First-principles data

tetragonal Ga7N2P5 (I-4m2), +2.25% [001] uniaxial strain, lateral dimensions fixed by PET-OMat-S (machine-learned potential) => elastic strain energy 3.851 meV/atom, longitudinal stress in uniaxial tension (+) or compression (−) 3.004 GPa
Y2NbVO8 (I-4m2), -0.5% biaxial strain in the (110) plane by DFT-r2SCAN => elastic strain energy 0.473 meV/atom, mean in-plane stress σ_∥ (positive = tensile) -0.934 GPa
Pd2CuGa (P4/mmm), -1.6% biaxial strain in the (001) plane by PET-OMat-S (machine-learned potential) => elastic strain energy 3.500 meV/atom, mean in-plane stress σ_∥ (positive = tensile) -2.599 GPa
InGa3N4 (R3m), +1.5% shear strain between [0001] and [1-100] by GFN1-xTB (tight binding) => elastic strain energy 0.398 meV/atom, σ_shear 0.619 GPa
monoclinic Ag6Si2O7 (P2/c), -1.5% uniaxial strain parallel to [010] by PET-MAD-S 1.6 (machine-learned potential) => elastic strain energy 0.476 meV/atom, longitudinal stress in uniaxial tension (+) or compression (−) -0.817 GPa
Ti5C4N (Immm), +1.5% biaxial strain in the (010) plane by MACE-MPA-0 (machine-learned potential) => elastic strain energy 8.992 meV/atom, mean in-plane stress σ_∥ (positive = tensile) 9.197 GPa
monoclinic InGa3Al4N2P6 (Cm), +1.2% shear, axes [100] and [010] by DFT-PBEsol => elastic strain energy 0.287 meV/atom, σ_shear 0.413 GPa
A15 V3Sn, -3.6% uniaxial strain parallel to [111] by PET-MAD-S 1.6 (machine-learned potential) => elastic strain energy 7.017 meV/atom, longitudinal stress in uniaxial tension (+) or compression (−) -3.864 GPa
MgZn4Se4Te (Imm2), -2.4% biaxial strain in the (001) plane by PET-MAD-S 1.6+D3(BJ) (machine-learned potential) => elastic strain energy 6.370 meV/atom, mean in-plane stress σ_∥ (positive = tensile) -1.827 GPa
Cd3MgS2Se2 (Cmmm), +1% uniaxial strain along [010] by SOGGA11 => elastic strain energy 0.588 meV/atom, longitudinal stress in uniaxial tension (+) or compression (−) 1.197 GPa
cubic perovskite SrNbO3 (Pm-3m), (001)-plane biaxial strain: +2% by MACE-MPA-0 (machine-learned potential) => elastic strain energy 11.76 meV/atom, mean in-plane stress σ_∥ (positive = tensile) 6.650 GPa
Cd4HgS4Te (Cm), -1.6% biaxial strain in the (001) plane by DFT-r2SCAN => elastic strain energy 2.811 meV/atom, mean in-plane stress σ_∥ (positive = tensile) -0.956 GPa
InTe (Fm-3m), +2% uniaxial strain along [110], other dimensions held by PET-MAD-S 1.6 (machine-learned potential) => elastic strain energy 1.956 meV/atom, longitudinal stress in uniaxial tension (+) or compression (−) 1.044 GPa
Au3In (Pmmn), +2.25% biaxial strain in the (001) plane, other dimensions held by DFT-r2SCAN (remark: doubtful) => elastic strain energy 15.39 meV/atom
wolframite-type ScTaO4, +2.4% uniaxial strain parallel to [010] by DFT-PBEsol => elastic strain energy 3.167 meV/atom, longitudinal stress in uniaxial tension (+) or compression (−) 3.842 GPa
TaSn2PtS8 (P2/m), +1% biaxial strain in the (001) plane, other dimensions held by rev-vdW-DF2 => elastic strain energy 2.026 meV/atom, mean in-plane stress σ_∥ (positive = tensile) 1.579 GPa
monoclinic ordered Si2.5Sn1.5C (Cm), +2% uniaxial strain parallel to [010] by SevenNet-0 (machine-learned potential) => elastic strain energy 2.088 meV/atom, longitudinal stress in uniaxial tension (+) or compression (−) 1.665 GPa
orthorhombic TaTiRu2 (Pmma), (010)-plane biaxial strain: +1.5% by PET-MAD-S 1.6 (machine-learned potential) => elastic strain energy 6.469 meV/atom, mean in-plane stress σ_∥ (positive = tensile) 4.372 GPa
trigonal In4Ga2Te3Se3 (P3m1), (0001)-plane biaxial strain: -2.4% by r²SCAN+D3(BJ) => elastic strain energy 10.08 meV/atom, mean in-plane stress σ_∥ (positive = tensile) -2.231 GPa
trigonal Ga7AlN4P4 (P3m1), +3.38% shear, axes [0001] and [11-20] by OFR2 => elastic strain energy 2.903 meV/atom, σ_shear 1.761 GPa
D019 WCo3, (10-10)-plane biaxial strain: +0.8% by DFT-r2SCAN (remark: doubtful) => elastic strain energy 1.971 meV/atom, mean in-plane stress σ_∥ (positive = tensile) 3.922 GPa
chalcopyrite CuAlS2 (I-42d), +6.75% shear strain between [100] and [001] by PET-MAD-S 1.6+D3(BJ) (machine-learned potential) => elastic strain energy 11.60 meV/atom, σ_shear 3.152 GPa
2H-ScCuO2 (P63/mmc), +1.2% shear, axes [1-100] and [11-20] by CHGNet 0.3.0+D3(BJ) (machine-learned potential) => elastic strain energy 0.246 meV/atom, σ_shear 0.509 GPa
Ba4NiBiO8 (Cmmm), +4.5% uniaxial strain along [001], other dimensions held by MACE-MPA-0 (machine-learned potential) => elastic strain energy 11.52 meV/atom, longitudinal stress in uniaxial tension (+) or compression (−) 4.489 GPa